zinc blende AlN with Gd on 4.17% of the cation sites, stress-free, one quasi-random Al46Gd2N48 cell by LDA (remark: not checked against measurements) -> a lattice parameter 4.380 Å
wurtzite GaN with La on 8.33% of the cation sites, (0001) film at +2% biaxial strain, one quasi-random Ga44La4N48 cell by r²SCAN (remark: not checked against measurements) -> a lattice parameter 3.321 Å, lattice constant c 5.198 Å
perovskite-phase RbTaO₃, stress-free, space group Amm2, pseudocubic axes a ≤ b ≤ c by PBEsol (remark: its symmetry isn't settled; one mode may be slightly unstable) -> unit cell parameter a 4.019 Å, b lattice parameter 4.036 Å, lattice parameter c 4.038 Å, formula-unit volume 65.49 Å³
GaN (wurtzite), Zn content 8.33% and Zr content 8.33% of cation sites, (0001) film at 0% biaxial strain, one quasi-random Ga40Zn4Zr4N48 cell by r2SCAN+rVV10 (remark: not checked against measurements) -> a lattice parameter 3.224 Å, lattice constant c 5.194 Å
anti-rutile Ti₂N by PBEsol -> unit-cell parameter a 4.9025 Å, lattice parameter c 3.0034 Å [experiment: a = 4.945, c = 3.034 Å (rutile)]
perovskite CaTiO3, stress-free, space group Pnma, pseudocubic axes a ≤ b ≤ c by PBEsol (remark: its symmetry isn't settled) -> unit cell parameter a 3.795 Å, b lattice parameter 3.808 Å, lattice parameter c 3.808 Å, formula-unit volume 55.03 Å³
w-AlN with 12.5% Hf and 4.17% compensating vacancies on the cation sublattice, stress-free, one quasi-random Al40Hf6N48 cell by HSE06 (remark: not checked against measurements) -> a lattice parameter 3.183 Å, lattice constant c 4.952 Å
(Al, V) co-doped rutile TiO₂ with 1 Al and 1 V on Ti sites in 8 formula units, lowest arrangement found, stress-free, space group P1, the ideal rutile cell's axes a ≤ b by r2SCAN+rVV10 (remark: not checked against measurements) -> unit cell parameter a 4.568 Å, b lattice parameter 4.572 Å, lattice parameter c 2.926 Å, formula-unit volume 30.55 Å³, largest deviation of α, β or γ from 90° 1.0 °
La,Sc-codoped polar orthorhombic (Pca2_1) HfO₂ with La on 6.25% and Sc on 6.25% of the cation sites and compensating vacancies on 3.12% of the O sites, stress-free, one quasi-random Hf28La2Sc2O62 cell by r2SCAN+rVV10 (remark: not checked against measurements) -> a lattice parameter 5.249 Å, unit-cell parameter b 5.035 Å, lattice constant c 5.094 Å
zinc blende GaN doped with 25% Y on the cation sites, stress-free, one quasi-random Ga36Y12N48 cell by r2SCAN+rVV10 (remark: not checked against measurements) -> a lattice parameter 4.675 Å
rock salt-type GaN:Sc (37.5% of cations), stress-free, one quasi-random Ga30Sc18N48 cell by PBEsol -> a lattice parameter 4.326 Å
perovskite CaHfO3, (001) film at +3% biaxial strain, space group P21/m, pseudocubic axes a ≤ b by PBEsol (remark: not checked against measurements) -> unit cell parameter a 4.094 Å, b lattice parameter 4.094 Å, lattice parameter c 3.912 Å, formula-unit volume 65.52 Å³, average bond angle at the anions bridging octahedra 147.0 °, largest deviation of α, β or γ from 90° 1.9 °
polar Pca2₁ Hf₀.₅Zr₀.₅O₂ with cation-site fractions of 12.5% Lu and 12.5% Nb, stress-free, one quasi-random Hf12Zr12Lu4Nb4O64 cell by HSE06 (remark: not checked against measurements) -> a lattice parameter 5.268 Å, unit-cell parameter b 5.050 Å, lattice constant c 5.082 Å
rock salt-type AlN:Lu (8.33% of cations), stress-free, one quasi-random Al44Lu4N48 cell by LDA (remark: not checked against measurements) -> a lattice parameter 4.087 Å
GaN constrained to the flat-layered hexagonal structure and containing 12.5% Ca on a cation basis plus compensating V_N on 4.17% of the N sublattice, stress-free, one quasi-random Ga42Ca6N46 cell by LDA (remark: not checked against measurements) -> a lattice parameter 3.358 Å, lattice constant c 4.624 Å
Hf₀.₅Zr₀.₅O₂:Mg (Pca2₁, 3.12% cation-site substitution, 1.56% of O sites vacant for charge balance), stress-free, one quasi-random Zr16Hf15MgO63 cell by r²SCAN (remark: not checked against measurements) -> a lattice parameter 5.258 Å, unit-cell parameter b 5.049 Å, lattice constant c 5.089 Å
(Ca, O)-codoped rock-salt Al₀.₆₇Sc₀.₃₃N with 4.17% of the cations replaced by Ca and 4.17% of the anions by O, stress-free, one quasi-random Al30Sc16Ca2N46O2 cell by r2SCAN+rVV10 (remark: not checked against measurements) -> a lattice parameter 4.250 Å
calcium and silicon co-doped AlN, rocksalt phase, at 12.5% and 12.5% of the cation sites, respectively, stress-free, one quasi-random Al36Ca6Si6N48 cell by r²SCAN (remark: not checked against measurements) -> a lattice parameter 4.148 Å
layered hexagonal (held flat) GaN with B on 12.5% of the cation sites, stress-free, one quasi-random Ga42B6N48 cell by r²SCAN (remark: not checked against measurements) -> a lattice parameter 3.161 Å, lattice constant c 5.148 Å
BaTiO₃ perovskite (2 Al_Ti + 1 O vacancy per 8 f.u.), lowest arrangement found, stress-free, space group P4mm, pseudocubic axes a ≤ b ≤ c by PBEsol (remark: not checked against measurements) -> unit cell parameter a 3.917 Å, b lattice parameter 3.917 Å, lattice parameter c 4.067 Å, formula-unit volume 62.40 Å³, average bond angle at the anions bridging octahedra 173.2 °
GaN:Sc (layered hexagonal, planarity enforced, 16.7% of cation sites, adjacent (0001) planes filled sequentially), stress-free, Ga40Sc8N48 cell by r2SCAN+rVV10 -> a lattice parameter 3.394 Å, lattice constant c 4.553 Å
Pca2₁ HfO₂ with an uncompensated oxygen-vacancy concentration of 3.12% of the O sublattice, (111) film at +2% biaxial strain, Hf32O62 cell by r²SCAN (remark: not checked against measurements) -> a lattice parameter 5.293 Å, unit-cell parameter b 5.072 Å, lattice constant c 5.074 Å
orthorhombic Lu₄Ni₁₃C₄ (space group No. 65), axes c < a < b by r²SCAN -> unit-cell parameter a 11.555 Å, b-axis lattice constant 11.824 Å, lattice parameter c 3.789 Å
orthorhombic LuPdGa (space group No. 62), axes b < a < c by r²SCAN -> unit-cell parameter a 6.743 Å, b-axis lattice constant 4.397 Å, lattice parameter c 7.537 Å
tetragonal Cu₃AsSe₄ (space group No. 121) by r²SCAN -> unit-cell parameter a 5.566 Å, lattice parameter c 11.058 Å [experiment: a = 5.57, c = 10.957 Å (tetragonal, sphalerite-like)]
bulk bcc V, stress-free by r2SCAN+rVV10 (remark: not checked against measurements) -> lattice constant a 2.979 Å
layered hexagonal AlN alloyed with Sc (16.7% of the cation sublattice), flat layers imposed, clamped to the wurtzite phase's (0001) plane at -3% biaxial strain, one quasi-random Al40Sc8N48 cell by r2SCAN+rVV10 (remark: not checked against measurements) -> a lattice parameter 3.085 Å, lattice constant c 4.622 Å
β-brass (CuZn) (space group Pm-3m) by RPBE -> unit-cell parameter a 3.001 Å [experiment: a = 2.945 Å (CsCl type)]
layered hexagonal GaN alloyed with Sc (33.3% of the cation sublattice), flat layers imposed, clamped to the wurtzite phase's (0001) plane at 0% biaxial strain, one quasi-random Ga32Sc16N48 cell by r²SCAN (remark: not checked against measurements) -> a lattice parameter 3.304 Å, lattice constant c 4.875 Å
polar orthorhombic (Pca21) Hf0.5Zr0.5O2 with Sc on 18.8% of the cation sites and compensating vacancies on 4.69% of the O sites, stress-free, one quasi-random Hf13Zr13Sc6O61 cell by r2SCAN+rVV10 (remark: not checked against measurements; the polar phase is strongly distorted; a more distorted form of the stress-free polar phase is lower) -> a lattice parameter 5.176 Å, unit-cell parameter b 5.054 Å, lattice constant c 5.077 Å
SrTiO₃ (perovskite, 8 f.u. cell, 4 Zr in place of Ti), one quasi-random cell, stress-free, space group Cc, pseudocubic axes a ≤ b ≤ c by LDA (remark: not checked against measurements) -> unit cell parameter a 3.939 Å, b lattice parameter 3.972 Å, lattice parameter c 3.972 Å, formula-unit volume 62.16 Å³, average bond angle at the anions bridging octahedra 161.6 °, largest deviation of α, β or γ from 90° 0.2 °
orthorhombic Pca2₁ HfO₂, (001) film at +2% biaxial strain by r2SCAN+rVV10 (remark: not checked against measurements) -> a lattice parameter 5.336 Å, unit-cell parameter b 5.119 Å, lattice constant c 4.987 Å